{"formula": "intermetallic WAg8", "sg": "I4/mmm", "xc": "GGA-PBEsol", "V/N [Å³ per atom]": 17}
{"formula": "BaSr2Mn2O8", "sg": "R3m", "xc": "HSE06 hybrid DFT", "maximum zone-centre phonon frequency ω_max of the modelled cell [cm^-1]": 902.7, "largest atomic spin magnetic moment [μB]": 1.621}
{"formula": "Ga2AlAs3 (gallium aluminum arsenide)", "sg": "C2221", "xc": "GGA-PBEsol", "longitudinal sound velocity vl (polycrystalline) [km s⁻¹]": 5.144, "shear sound speed (polycrystalline) [km s⁻¹]": 2.963, "Debye characteristic temperature from elastic data [K]": 345.8}
{"formula": "ScGa2N3", "sg": "Imm2", "xc": "mTASK", "remark": "doubtful", "hole effective mass mh* harmonically averaged over directions [m_0]": 1.940}